{"compound": "Ti2Al2C3", "space_group": "C2/m, No. 12", "system": "on the lattice of Hf2Al2C3", "method": "r2SCAN", "nearest-neighbor distance averaged over all atoms [Å]": 2.044, "mean bond length between the Ti site and its 5 nearest neighbours [Å]": 2.250}
{"compound": "WMo2TaO8", "space_group": "P2/m, No. 10", "system": "+3.38% shear strain between [100] and [001]", "method": "r2SCAN", "nearest-neighbor distance averaged over all atoms [Å]": 1.978, "distance from tantalum to the closest atom in its first coordination shell [Å]": 2.009, "longest Ta–neighbour distance in the first coordination sphere [Å]": 2.029}
{"compound": "Mo4N3", "space_group": "I4/mmm", "system": "on the lattice of Ti4N3", "method": "r2SCAN", "nearest-neighbor distance averaged over all atoms [Å]": 2.111, "d_avg (Mo site to first-shell neighbours) [Å]": 2.135}
{"compound": "InRu2P", "space_group": "Cmcm, No. 63", "system": "on the lattice of MgRu2P", "method": "r2SCAN", "nearest-neighbor distance averaged over all atoms [Å]": 2.391, "mean bond length between the In site and its 13 nearest neighbours [Å]": 2.884}
{"compound": "Pd2Sn3", "space_group": "P-3m1", "system": "on the lattice of Pd2In3", "method": "r2SCAN", "nearest-neighbor distance averaged over all atoms [Å]": 2.721, "d_avg (Sn site to first-shell neighbours) [Å]": 2.972}
{"compound": "Sn2Si2CGe3", "space_group": "Cmm2", "system": "+4.5% shear strain between [001] and [010]", "method": "r2SCAN", "nearest-neighbor distance averaged over all atoms [Å]": 2.228, "distance from tin to the closest atom in its first coordination shell [Å]": 2.289, "longest Sn–neighbour distance in the first coordination sphere [Å]": 2.604}
{"compound": "C10H8I2N2Ni", "space_group": "C2/c, No. 15", "system": "on the lattice of C10H8I2N2Pt", "method": "r2SCAN+rVV10", "nearest-neighbor distance averaged over all atoms [Å]": 1.291, "mean bond length between the Ni site and its 2 nearest neighbours [Å]": 1.931}
{"compound": "InGaAl4Se6", "space_group": "Cm, No. 8", "system": "+1.12% shear strain between [010] and [001]", "method": "HSE06+D3", "nearest-neighbor distance averaged over all atoms [Å]": 2.448, "distance from gallium to the closest atom in its first coordination shell [Å]": 2.490, "longest Ga–neighbour distance in the first coordination sphere [Å]": 2.506}
{"compound": "LiSb3O4Br2", "space_group": "Amm2, No. 38", "system": "+2% biaxial strain in the (100) plane, other dimensions held", "method": "HSE06", "nearest-neighbor distance averaged over all atoms [Å]": 2.352, "distance from bromine to the closest atom in its first coordination shell [Å]": 3.225, "longest Br–neighbour distance in the first coordination sphere [Å]": 4.523}
{"compound": "Mn5C3", "space_group": "I4/mcm, No. 140", "system": "on the lattice of Mn5B3", "method": "r2SCAN", "nearest-neighbor distance averaged over all atoms [Å]": 2.089, "d_avg (C site to first-shell neighbours) [Å]": 2.278}
{"compound": "TaNb2MoS8", "space_group": "P-6m2, No. 187", "system": "+4.5% uniaxial strain along [1-100], other dimensions held", "method": "r2SCAN+D3(BJ)", "nearest-neighbor distance averaged over all atoms [Å]": 2.462, "distance from molybdenum to the closest atom in its first coordination shell [Å]": 2.437, "longest Mo–neighbour distance in the first coordination sphere [Å]": 2.477}
{"compound": "Ni4Cu2InGa", "space_group": "I4/mmm, No. 139", "system": "on the lattice of Pt4Cu2InGa", "method": "r2SCAN", "nearest-neighbor distance averaged over all atoms [Å]": 2.720, "mean bond length between the Ni site and its 12 nearest neighbours [Å]": 2.758}
{"compound": "Mn2Fe3Al", "space_group": "P4/mmm, No. 123", "system": "on the lattice of Ti2Fe3Al", "method": "PBEsol", "nearest-neighbor distance averaged over all atoms [Å]": 2.486, "mean bond length between the Mn site and its 14 nearest neighbours [Å]": 2.658}
{"compound": "ordered In0.875Al0.125As", "space_group": "Amm2, No. 38", "system": "on the lattice of In7AlSb8", "method": "r2SCAN", "nearest-neighbor distance averaged over all atoms [Å]": 2.770, "mean bond length between the As site and its 4 nearest neighbours [Å]": 2.817}
{"compound": "Ag3Mn3VS8", "space_group": "R-3m, No. 166", "system": "+1.5% biaxial strain in the (0001) plane, other dimensions held", "method": "PBEsol", "nearest-neighbor distance averaged over all atoms [Å]": 2.454, "distance from vanadium to the closest atom in its first coordination shell [Å]": 2.387, "longest V–neighbour distance in the first coordination sphere [Å]": 2.387}
{"compound": "La2Te2S", "space_group": "R-3m, No. 166", "system": "+3% biaxial strain in the (0001) plane, other dimensions held", "method": "HSE06+D3", "nearest-neighbor distance averaged over all atoms [Å]": 3.114, "distance from lanthanum to the closest atom in its first coordination shell [Å]": 3.100, "longest La–neighbour distance in the first coordination sphere [Å]": 3.167}